At the HSE level, FrNa2Li2CuP2 (space group C2/m) (remark: doubtful: the cell and its end members may not have kept one structure) shows a ΔH_mix relative to FrNa2Cu3P2 (R-3m) and FrNa2Li3P2 (R-3m) of -16.53 meV/atom.